Calculated properties

At the DFT (PBE) level, the (10-11) surface plane of α-gallium(III) oxide (8.4 Å thick layer) shows a mean nearest-neighbor separation of 1.867 Å, a z_max − z_min of the slab's atomic positions of 8.207 Å and a minimum nearest-neighbour distance of 1.807 Å.
At the DFT (PBE) level, the (100) surface plane of Al3Sb2P [I-4m2, No. 119] (4.2 Å thick layer) shows a mean nearest-neighbor separation of 2.486 Å, a z_max − z_min of the slab's atomic positions of 3.893 Å and a minimum nearest-neighbour distance of 2.297 Å.
At the DFT (PBEsol) level, the (10-11) surface plane of As3P [R-3m, No. 166] (21.7 Å thick layer) shows a mean nearest-neighbor separation of 2.407 Å, a z_max − z_min of the slab's atomic positions of 18.70 Å and a minimum nearest-neighbour distance of 2.382 Å.
According to DFT (PBE), the (11-20) surface plane of Nb2WCN2 [P3m1, No. 156] (5.9 Å thick layer) has a mean nearest-neighbor separation of 2.100 Å, a z_max − z_min of the slab's atomic positions of 4.340 Å and a minimum nearest-neighbour distance of 2.014 Å.
According to DFT (PBEsol), a (110)-oriented film of indium(III) arsenide (InAs) (around 11 angstroms thick, outermost arsenic swapped out for nitrogen) has a mean nearest-neighbor separation of 2.365 Å, a thickness between the outermost atoms of 7.303 Å and a shortest interatomic distance between a substituted site and the remainder of the film of 2.127 Å.
At the DFT (PBEsol) level, a (11-20) film of NaBiS2 (about 8 Å thick ({110} on the underlying cubic axes), with Y for the outermost Bi) shows a mean nearest-neighbor separation of 2.656 Å, a thickness between the outermost atoms of 6.265 Å and a shortest interatomic distance between a substituted site and the remainder of the film of 2.552 Å.
At the DFT (PBE) level, the (101) surface of Bi2O2Te [I4/mmm] (11.5 Å film) shows a mean nearest-neighbor separation of 2.416 Å, a z_max − z_min of the slab's atomic positions of 9.823 Å and a minimum nearest-neighbour distance of 2.187 Å.
At the PBE+D3(BJ) level, a nanosheet of BiSbSe2Te [R-3m, No. 166] (1-layer slab) shows a mean nearest-neighbor separation of 2.899 Å, a thickness between the outermost atoms of 7.255 Å and an a-axis lattice constant of 4.142 Å.
According to DFT (PBE), the (110) surface plane of CaF2-type nickel disilicide (7.7 Å thick layer) has a mean nearest-neighbor separation of 2.335 Å, a z_max − z_min of the slab's atomic positions of 5.754 Å and a minimum nearest-neighbour distance of 2.294 Å.
According to DFT (PBEsol), the (110) surface plane of thortveitite (scandium disilicate) (10.1 Å thick layer) has a mean nearest-neighbor separation of 1.709 Å, a z_max − z_min of the slab's atomic positions of 9.240 Å and a minimum nearest-neighbour distance of 1.616 Å.
At the DFT (PBEsol) level, the (11-20) surface of B2NP [R3m] (4.3 Å film) shows a mean nearest-neighbor separation of 1.610 Å, a z_max − z_min of the slab's atomic positions of 3.603 Å and a minimum nearest-neighbour distance of 1.443 Å.
At the DFT (PBEsol) level, the (100) surface of TiPtSi2 [Pmn21] (8.0 Å film) shows a mean nearest-neighbor separation of 2.499 Å, a z_max − z_min of the slab's atomic positions of 6.249 Å and a minimum nearest-neighbour distance of 2.455 Å.
At the PBE+D3(BJ) level, a sheet of 2H-SnS2 [P-3m1] (2 layers) shows a mean nearest-neighbor separation of 2.583 Å, a thickness between the outermost atoms of 8.794 Å and an average interlayer spacing of 5.829 Å.
According to DFT (PBE), the (100) surface plane of MnFePdNi [Ama2, No. 40] (6.5 Å thick layer) has a mean nearest-neighbor separation of 2.523 Å, a z_max − z_min of the slab's atomic positions of 4.580 Å and a minimum nearest-neighbour distance of 2.424 Å.
According to DFT (PBEsol), the (10-10) surface plane of MgZnSe2 [P63mc, No. 186] (7.1 Å thick layer) has a mean nearest-neighbor separation of 2.411 Å, a z_max − z_min of the slab's atomic positions of 6.477 Å and a minimum nearest-neighbour distance of 2.370 Å.
At the DFT (PBEsol) level, the (11-20) surface of GaAl4As4Sb [R3m] (4.1 Å film) shows a mean nearest-neighbor separation of 2.421 Å, a z_max − z_min of the slab's atomic positions of 2.978 Å and a minimum nearest-neighbour distance of 2.394 Å.
According to DFT (PBE), the (11-20) surface plane of Pb2CGe [R3m, No. 160] (8.2 Å thick layer) (remark: doubtful: the cells may differ in a second way, such as a distortion that only some of them made, so their differences needn't come from the stated change) has a mean nearest-neighbor separation of 2.301 Å, a z_max − z_min of the slab's atomic positions of 6.115 Å and a minimum nearest-neighbour distance of 1.924 Å.
At the DFT (PBEsol) level, the (010) surface plane of Ga2AlP2As [Cm, No. 8] (5.9 Å thick layer) shows a mean nearest-neighbor separation of 2.357 Å, a z_max − z_min of the slab's atomic positions of 4.473 Å and a minimum nearest-neighbour distance of 2.320 Å.
According to DFT (PBE), the (010) surface plane of BaGa2As2 [P21/c, No. 14] (20.2 Å thick layer) has a mean nearest-neighbor separation of 2.660 Å, a z_max − z_min of the slab's atomic positions of 18.77 Å and a minimum nearest-neighbour distance of 2.321 Å.
According to DFT (PBE), the (11-20) surface plane of hcp copper [P63/mmc, No. 194] (5.1 Å thick layer) has a mean nearest-neighbor separation of 2.480 Å, a z_max − z_min of the slab's atomic positions of 3.644 Å and a minimum nearest-neighbour distance of 2.480 Å.
According to DFT (PBEsol), the (110) surface plane of TiFeSb [F-43m, No. 216] (8.3 Å thick layer) has a mean nearest-neighbor separation of 2.416 Å, a z_max − z_min of the slab's atomic positions of 6.312 Å and a minimum nearest-neighbour distance of 2.264 Å.
At the DFT (PBEsol) level, the (001) surface plane of NaSi2 [P4132, No. 213] (4.8 Å thick layer) shows a mean nearest-neighbor separation of 2.556 Å, a z_max − z_min of the slab's atomic positions of 4.177 Å and a minimum nearest-neighbour distance of 2.280 Å.
According to DFT (PBE), the (110) surface of Hf2TiN3 [I4/mmm] (6.7 Å film) has a mean nearest-neighbor separation of 2.148 Å, a z_max − z_min of the slab's atomic positions of 4.625 Å and a minimum nearest-neighbour distance of 2.011 Å.
According to PBE+D3(BJ), a nanosheet of WSSe [P-3m1, No. 164] (4 ML) has a mean nearest-neighbor separation of 2.454 Å, a thickness between the outermost atoms of 22.07 Å and an average interlayer spacing of 6.289 Å.
At the r2SCAN meta-GGA level, the (0001) surface plane of stannic oxide (SnO2) [P3221, No. 154] (10.4 Å thick layer) shows a mean nearest-neighbor separation of 1.936 Å, a z_max − z_min of the slab's atomic positions of 8.133 Å and a minimum nearest-neighbour distance of 1.913 Å.
According to DFT (PBEsol), the (110) surface plane of Li4SrN2 [I41/amd, No. 141] (6.7 Å thick layer) has a mean nearest-neighbor separation of 1.975 Å, a z_max − z_min of the slab's atomic positions of 5.588 Å and a minimum nearest-neighbour distance of 1.819 Å.
According to DFT (PBEsol), the (11-20) surface of CoAgSi4 [R-3m] (7.6 Å film) has a mean nearest-neighbor separation of 2.295 Å, a z_max − z_min of the slab's atomic positions of 5.970 Å and a minimum nearest-neighbour distance of 2.208 Å.
At the DFT (PBE) level, the (100) surface plane of ScCuP2 [P4/nmm, No. 129] (5.4 Å thick layer) shows a mean nearest-neighbor separation of 2.445 Å, a z_max − z_min of the slab's atomic positions of 4.009 Å and a minimum nearest-neighbour distance of 2.252 Å.
According to r2SCAN+D3(BJ), a nanosheet of W2Se3Te [C2/m, No. 12] (1-layer slab) has a mean nearest-neighbor separation of 2.562 Å, a thickness between the outermost atoms of 3.544 Å, an a-axis lattice constant of 3.361 Å and a lattice parameter b of 5.810 Å.
According to PBE+D3(BJ), a nanosheet of Cd2AsI [P3m1, No. 156] (3 ML) has a mean nearest-neighbor separation of 2.686 Å, a thickness between the outermost atoms of 19.31 Å and an average interlayer spacing of 7.581 Å.
According to DFT (PBE), the (010) surface plane of Ga3AlP2As2 [Cm, No. 8] (8.0 Å thick layer) has a mean nearest-neighbor separation of 2.387 Å, a z_max − z_min of the slab's atomic positions of 6.671 Å and a minimum nearest-neighbour distance of 2.350 Å.
At the DFT (PBE) level, the (010) surface plane of FeNiB2 [Amm2, No. 38] (7.3 Å thick layer) shows a mean nearest-neighbor separation of 1.934 Å, a z_max − z_min of the slab's atomic positions of 5.793 Å and a minimum nearest-neighbour distance of 1.734 Å.